Crystal  Functional  Remark  E<sub>a</sub> relative to separately adsorbed reactants [eV]
the reaction MoOF4* + AlH3* → AlH3F* + MoOF3* on Mo(110)  RPBE//rev-vdW-DF2  a reactant or product has no intact minimum; further bonds break past the saddle  0.61
step from cyclo[C(CHCH)CHCHCHCH]* and O* (initial state) to cyclo[C(CHC)CHCHCHCH]* and OH* (final state) on the Ru(10-11) facet  RPBE//rev-vdW-DF2  -  1.46
elementary step *Al(CH<sub>3</sub>)<sub>3</sub> + *RhF<sub>6</sub> → *Al(CH<sub>3</sub>)<sub>3</sub>F + *RhF<sub>5</sub> on the Rh(111) surface  r2SCAN+rVV10//rev-vdW-DF2  the same calculation in rev-vdW-DF2 missed its lab check; the energy of spin polarization is rev-vdW-DF2's; a lower minimum lies just before the saddle; only an estimate, as no saddle converged; the slab's lower magnetic state isn't used; further bonds break past the saddle; the top lies below the separated reactants or products  -0.47
surface step CH<sub>2</sub>CH* + O* → CH<sub>2</sub>C* + OH* on the (111) face of iridium  r2SCAN+rVV10//rev-vdW-DF2  the same calculation in rev-vdW-DF2 missed its lab check  1.25